Calculated properties

At the PET-OMAD-S (machine-learned potential) level, Cd₃Pb₂STe₄ [R3m, #160] (remark: without LO-TO splitting) shows a highest phonon wavenumber at q = 0 (without LO–TO splitting) of 177 cm⁻¹.
According to DFT (PBEsol), tungsten digermanide (WGe₂) [I4/mmm, #139] (uniaxially strained by +1% along [110]) (remark: without LO-TO splitting) has a highest phonon wavenumber at q = 0 (without LO–TO splitting) of 269 cm⁻¹.
At the MACE-MPA-0 (machine-learned potential) level, AlB₆N₄P₃ [R3m, #160] (+3% biaxial strain parallel to (0001)) (remark: without LO-TO splitting) shows a highest phonon wavenumber at q = 0 (without LO–TO splitting) of 1051 cm⁻¹.
According to r2SCAN meta-GGA, Ba₂SrLa₃Ca₆ [I4mm, #107] (+3% biaxial strain parallel to (110)) (remark: without LO-TO splitting) has a highest phonon wavenumber at q = 0 (without LO–TO splitting) of 152 cm⁻¹.
At the SevenNet-0 (machine-learned potential) level, Pb₃Si₅ [I4̄2m, #121] (remark: without LO-TO splitting) shows a highest phonon wavenumber at q = 0 (without LO–TO splitting) of 381 cm⁻¹.
At the DFT (PBEsol) level, SrAuCuGe₂ [I4̄m2, #119] (+0.75% biaxial strain parallel to (001)) (remark: without LO-TO splitting) shows a highest phonon wavenumber at q = 0 (without LO–TO splitting) of 216 cm⁻¹.
According to DFT (PBEsol), ordered Ca₀.₂₅Sr₀.₇₅S [P4/mmm, #123] (biaxially strained by +3% in the (100) plane, cell otherwise fixed) (remark: without LO-TO splitting) has a highest phonon wavenumber at q = 0 (without LO–TO splitting) of 255 cm⁻¹.
At the PET-MAD-S 1.6 (machine-learned potential) level, InAu₂ZnGa [P3m1, #156] (remark: without LO-TO splitting) shows a highest phonon wavenumber at q = 0 (without LO–TO splitting) of 163 cm⁻¹.
According to HSEsol, HfAuCuZn [F4̄3m, #216] (remark: without LO-TO splitting) has a highest phonon wavenumber at q = 0 (without LO–TO splitting) of 160 cm⁻¹.
According to SevenNet-0 (machine-learned potential), BaVNiAs2 [I-4m2] (remark: without LO-TO splitting) has a highest phonon wavenumber at q = 0 (without LO–TO splitting) of 218 cm⁻¹.
At the DFT (PBEsol) level, ordered Ga₂Te₁.₅Se₁.₅ [P1, #1] (under 2 GPa) (remark: without LO-TO splitting) shows a highest phonon wavenumber at q = 0 (without LO–TO splitting) of 274 cm⁻¹.
According to MACE-MPA-0 (machine-learned potential), TaPt₂ [Cmcm, #63] (uniaxially strained by -0.75% along [100]) (remark: without LO-TO splitting) has a highest phonon wavenumber at q = 0 (without LO–TO splitting) of 170 cm⁻¹.
According to DFT (PBEsol), ZrNiCuAl [F4̄3m, #216] (remark: without LO-TO splitting) has a highest phonon wavenumber at q = 0 (without LO–TO splitting) of 278 cm⁻¹.
At the PET-OMat-S+D3(BJ) (machine-learned potential) level, Rb₂Na₂MgZn₃As₄ [Fmm2, #42] (under 1.5 GPa) (remark: without LO-TO splitting) shows a highest phonon wavenumber at q = 0 (without LO–TO splitting) of 312 cm⁻¹.
According to r2SCAN meta-GGA, NaNbS₃ [Amm2, #38] (remark: without LO-TO splitting) has a highest phonon wavenumber at q = 0 (without LO–TO splitting) of 451 cm⁻¹.
According to PET-OMAD-S+D3(BJ) (machine-learned potential), LuGa₄N₅ [I4/m, #87] (remark: without LO-TO splitting) has a highest phonon wavenumber at q = 0 (without LO–TO splitting) of 661 cm⁻¹.
According to r2SCAN meta-GGA, BaScAgSe₃ [Cmcm, #63] (remark: without LO-TO splitting) has a highest phonon wavenumber at q = 0 (without LO–TO splitting) of 224 cm⁻¹.
At the PET-OMAD-S (machine-learned potential) level, lutetium borate (LuBO₃) [Pmmn, #59] (remark: without LO-TO splitting) shows a highest phonon wavenumber at q = 0 (without LO–TO splitting) of 1392 cm⁻¹.
According to PET-OMat-S (machine-learned potential), Y₆Co₄NiPd [I4/mmm, #139] (remark: without LO-TO splitting) has a highest phonon wavenumber at q = 0 (without LO–TO splitting) of 194 cm⁻¹.
At the DFT (PBEsol) level, ZrCu2Ga [P4/mmm] (remark: without LO-TO splitting) shows a highest phonon wavenumber at q = 0 (without LO–TO splitting) of 234 cm⁻¹.
At the DFT (PBEsol) level, TiFeIrIn [F-43m] (remark: without LO-TO splitting) shows a highest phonon wavenumber at q = 0 (without LO–TO splitting) of 228 cm⁻¹.
At the HSE06 hybrid DFT level, Zr₄RhCu [Cmmm, #65] (remark: without LO-TO splitting) shows a highest phonon wavenumber at q = 0 (without LO–TO splitting) of 232 cm⁻¹.
According to DFT (PBEsol), Fe7Al2 [P-3m1] (+1.2% biaxial strain in the (0001) plane) (remark: without LO-TO splitting) has a highest phonon wavenumber at q = 0 (without LO–TO splitting) of 359 cm⁻¹.
At the rVV10 level, WSeTe [P3̄m1, #164] (remark: without LO-TO splitting) shows a highest phonon wavenumber at q = 0 (without LO–TO splitting) of 242 cm⁻¹.